RbK2InCl4 (#10) by r²SCAN+rVV10 -> shortest K–Cl bond length 3.10 Å, shortest In–Cl bond length 3.20 Å, shortest Rb–Cl bond length 3.23 Å
PdGeIrO6 (#163) by r²SCAN -> shortest Ge–O bond length 1.89 Å, shortest Ir–O bond length 1.95 Å, shortest Pd–O bond length 2.09 Å
Ca2FePdN (#123) by r²SCAN -> shortest Fe–N bond length 1.82 Å, shortest Ca–N bond length 2.49 Å, shortest Ca–Pd bond length 3.09 Å
LaInGe (#63) by r²SCAN -> shortest In–Ge bond length 2.71 Å, shortest La–Ge bond length 3.05 Å
VRhIr6 (#123) by r²SCAN -> shortest Ir–Ir bond length 2.68 Å, shortest V–Ir bond length 2.68 Å, shortest Rh–Ir bond length 2.70 Å
Sr2NiRh2 (#64) by r²SCAN -> shortest Ni–Rh bond length 2.52 Å, shortest Sr–Rh bond length 3.08 Å
La10Os2Br15 (P-1) by r²SCAN+rVV10 -> shortest La–Os bond length 2.74 Å, shortest La–Br bond length 3.00 Å
LiPaSnSe4 (Imma) by r²SCAN+rVV10 -> shortest Li–Se bond length 2.63 Å, shortest Pa–Se bond length 2.71 Å, shortest Sn–Se bond length 2.94 Å